Simulation summary

the gas-phase dissociative electron attachment e⁻ + ZrMeF → ZrMe⁻ + F by B2GP-PLYP-D3(BJ)//ωB97X-D3(BJ) (remark: not checked against measurements; a ground state's spin is unsure; spin-contaminated) -> 0 K thermochemical limit for the reaction 6.12 eV
the gas-phase dissociative electron attachment e⁻ + WCp(CO)2(NO) → W(CO)2(NO)⁻ + Cp by ωB97M-V//ωB97X-D3(BJ) (remark: not checked against measurements; a ground state's spin is unsure; spin-contaminated) -> 0 K thermochemical limit for the reaction 4.01 eV
gas-phase dissociative electron attachment e⁻ + SiH2(OEt) → SiH2 + OEt⁻ by B2GP-PLYP-D3(BJ)//ωB97X-D3(BJ) (remark: not checked against measurements) -> 0 K thermochemical limit for the reaction 2.20 eV
dissociative attachment of a free electron to an isolated TaCl molecule to form Ta⁻ and Cl by r2SCAN-D4//ωB97X-D3(BJ) (remark: not checked against measurements; includes a large, rough spin-orbit shift; a ground state's spin is unsure; an atom's spin-orbit lowering may be too small) -> 0 K thermochemical limit for the reaction 4.22 eV